DFT results

Ce$_2$S$_2$Te in P-3m1 was studied in PBEsol (remark: without LO-TO splitting), where its highest zone-center phonon frequency equals 267 cm⁻¹. Within CHGNet 0.3.0+D3(BJ) (machine-learned potential), a 2D sheet of dipotassium oxide (on the lattice of Tl2O) (remark: without LO-TO splitting) is found to have a highest zone-center phonon frequency of 297 cm⁻¹. Within PBEsol, Al$_5$Ru$_6$Ta in Cmmm (remark: without LO-TO splitting) is found to have a highest zone-center phonon frequency of 348 cm⁻¹. AgRh$_7$ in Fm-3m was studied in PBEsol (remark: without LO-TO splitting), where its highest zone-center phonon frequency equals 258 cm⁻¹.